Simulation summary

DFT-HSE06 gives the Ti-W-Co-Ni compound Ti6W3Co2Ni (space group Cmmm, #65) (remark: doubtful: a missing or small moment may come from starting with too little spin, or none) a ΔE_mix vs. P4/mmm Ti2WCo and P4/mmm Ti2WNi of 115.6 meV per atom.